La2MnPt3As4 in #115, in the ferromagnetic phase
functional: WC
remark: doubtful: it includes the strain energy of another functional's geometry
E_form: -0.8 eV per atom

InGa3N3Sb in #8
functional: r2SCAN+D4+SOC
remark: doubtful: it includes the strain energy of another functional's geometry
E_form: -0.2 eV per atom

Tl2NbBr6 in C2/m
functional: MACE-MPA-0 (machine-learned potential)
E_form: -1.1 eV per atom

SmAuO3 in #221
functional: PBEsol
E_form: -1.3 eV per atom